DFT results

- tetragonal Mg2Co3Ni3C2 in P4mm: PBEsol formation energy from the elements -0.15 eV atom⁻¹
- hexagonal ordered Si1.5Ge1.5N4 in P-6: PET-OMAD-S+D3(BJ) (machine-learned potential) cell volume per atom 11.2 Å³/atom
- orthorhombic ordered InP0.25As0.75 in Pmm2: PBE (remark: without LO-TO splitting) maximum zone-center phonon frequency (no LO-TO splitting) 288 1/cm
- KYAu2Al2 in Cm: PBE formation energy from the elements -0.35 eV atom⁻¹
- TaGeC2 in P3m1, P3m1 order with 38% unlike pairs: r2SCAN formation energy from the elements 0.22 eV atom⁻¹
- HfSi3C4 in P3m1: GFN1-xTB (tight binding) (remark: doubtful) directionally averaged hole effective mass (harmonic mean) 2.362 m_e
- tetragonal PbCaNb2O6 in P4/mmm: MACE-MPA-0 (machine-learned potential) cell volume per atom 13.5 Å³/atom
- orthorhombic CsTlClF2 in Imm2: PBEsol (remark: doubtful: it includes the strain energy of another functional's geometry) formation energy from the elements -1.94 eV atom⁻¹